Calculated properties

## reaction IrCp(CO)2* → Ir(CO)2* + (Cp)* on Ir(111) precovered with 3.7 NH per nm², periodic surface cell of 1.61 square nanometres
harmonic transition-state theory on RPBE//rev-vdW-DF2 results
remark: an adsorbate's ring lies on the surface, and has nearly left its metal; the layer has a lower arrangement that the search missed; the search may have missed a lower arrangement of the layer; may be too fast, as any rise to the separated fragments isn't counted
log10 of the forward rate constant in s⁻¹ (200 °C): 9.3
log10 of the forward rate constant in s⁻¹ (300 °C): 10.1
log10 of the forward rate constant in s⁻¹ (400 °C): 10.7

## (111) crystal plane of beta-phase PbF2, as a surface, reaction PbCl* + F* → Pb vacancy + PbFCl(g) at a top Pb atom (originally bonded to 7 F), in-plane supercell area: 1.35 nm2
r2SCAN+rVV10 results
remark: not checked against measurements; may include a rearrangement of the surface; the vacancy's form may be peculiar to r2SCAN+rVV10
desorption energy of the etch product: 2.90 eV

## amorphous In-Ga-Zn oxide (In:Ga:Zn = 3:2:1), O atom (bonded to 1 In and 2 Ga at 1.83 to 2.11 Å), defect-free, quenched sample 5
r2SCAN results
remark: such values missed their lab check; a learned potential made the glass
quadrupole coupling C_Q of ¹⁷O: 4.85 MHz
field-gradient asymmetry η: 0.47

## 4H-SiC [P63mc], substitutional chlorine on the carbon site, 4H phase, 1×10²⁰ cm⁻³ defects on C h sites, charge state -1, at 300 K, within the RTA, without free-carrier scattering
PBEsol (partly with r2SCAN force constants) + T-matrix and Boltzmann transport results
remark: the same calculation in r2SCAN missed its lab check on dopants that give free carriers; the defect's scattering is probably a little low; from a small supercell, whose images affect the defect strongly
phonon frequency (below which 50% of the heat is carried): 2.6 THz
phonon mean free path (below which 50% of the heat is carried): 1800 nm

## N on O's site in amorphous In-Ga oxide (In:Ga = 1:5), at an O site originally bonded to Ga at 1.84 Å, Ga at 1.91 Å, Ga at 1.95 Å, Fermi level at the conduction band minimum, against ½N2 and ½O2
DD-PBE0 results
remark: a learned potential made the glass; not checked against measurements, and a related check on crystals missed; one site in one model
formation energy (charge +1): 6.32 eV
formation energy (charge -1): 2.75 eV

## hafnon (HfSiO4), complex formed by substitutional phosphorus on the silicon site and substitutional yttrium on the hafnium site, charge state -2, C1 symmetry
RPBE at r2SCAN's lattice results
mean distance from P to 3 O neighbours (for the defect's P): 1.584 Å

## hydroxylated α-cristobalite SiO2(101) (single silanols, 4.9 OH/nm²), band of the skeletal bend at C bonded to O and Ru (mixed with the skeletal bend at Ru bonded to seven C and O; antisymmetric Ru-C stretch of C bonded to O and Ru; the 2nd highest in wavenumber of 3 such; one mode per cell) at the reacting site before the step O-Ru(C5H5)(CO)2* + H2O → O-Ru(OH)(CO)2* + CpH (earlier: RuCpEt(CO)2 binds at O-H and loses Et as C2H6), slab model with a cell area of 1.6 nm²
rev-vdW-DF2 results
remark: not checked against measurements
infrared intensity (per cell, field normal to the surface): 0.4 km/mol

## Hf0.75Zr0.25O2 (polar orthorhombic Pca2₁) doped with Sr on 6.25% of the cation sublattice and charge-balanced by vacancies on 3.12% of O sites, mechanically free, single SQS configuration Hf23Zr7Sr2O62, uniform polarization flip, spacer layers turn polar and polar layers turn into spacers
r2SCAN+rVV10 results
mean travel of the anions relative to the cations: 0.509 Å
effective charge of an anion over its travel: -1.96 e

## TiN/o-HfO2/TiN stack in short circuit ((001)-oriented Pca2_1 film, Ti-terminated (111) electrodes), 8 cation planes thick, rock-salt TiN strained to fit the film, abrupt single-domain model, polarization counted from cubic fluorite, with 1/2 O removed and 1/2 F added for each outermost cation at its top interface, polarized toward the top interface, at the interface that the polarization points away from
r2SCAN+rVV10 results
remark: not checked against measurements
areal density of contacts from the film's O to the electrode's Ti: 22.9 per nm²
shortest length of contacts from the film's O to the electrode's Ti: 2.07 Å
mean length of contacts from the film's O to the electrode's Ti: 2.16 Å
areal density of contacts from the film's Hf to the electrode's Ti: 28.0 per nm²
shortest length of contacts from the film's Hf to the electrode's Ti: 2.91 Å
mean length of contacts from the film's Hf to the electrode's Ti: 3.45 Å

## ZrO2 (polar orthorhombic Pca2₁) doped with Be on 3.12% of the cation sublattice and charge-balanced by vacancies on 1.56% of O sites, (001) thin film, in-plane biaxial strain -2%, one Zr31BeO63 quasirandom supercell, homogeneous ferroelectric switching along the Pbcm path in which O²⁻ penetrates the cation planes
LDA results
remark: not checked against measurements
switching barrier: 120.9 meV per formula unit
energy of the reversed state relative to the start, with the dopants left in place: 9.8 meV per formula unit
spontaneous polarization (half the charge switched along c): 71.6 μC/cm²

## (111) surface of germanium with one Br atop every top-layer Ge atom, etch step (*Ge)2GeBr2 + HF(g) → (*Ge)GeBr2F + *GeH (HF breaking the Ge-Ge back bond; once the site has reacted with 1 Br2), in-plane supercell area: 1.25 nm2
HSE06-D3(BJ)//r2SCAN+rVV10 results
remark: r2SCAN+rVV10 missed its lab check on barriers; a barrierless path may exist; a higher saddle may lie on the way; an adsorbed atom starts beneath the surface; includes the strain of a crowded layer; its electronic state is in doubt; other bonds change too; the path was followed in a higher electronic state; the saddle covers only a later part of the step; the saddle covers only part of the step
reverse barrier: 0.47 eV

## amorphous oxide of Ga and Zn in the atomic ratio 1:1, Zn atom (with a share of the trapped electrons; neighbours O at 1.95, 2.08 and 2.13 Å; nearest metal Ga at 2.40 Å; 1.39 Å from the defect) at an O vacancy (charge 0; the missing O was bonded to 2 Ga and 1 Zn; nearest metals Zn at 1.4 Å, Ga at 1.7 Å, Ga at 3.0 Å, Ga at 3.1 Å and Ga at 3.4 Å)
r2SCAN results
remark: not checked against measurements; a learned potential made the glass; with the core hole its sign may differ
initial-state Zn 1s binding-energy shift (relative to its element's mean in the defect-free film): 0.40 eV
initial-state Zn 1s binding-energy shift (relative to the same atom without the defect): 0.56 eV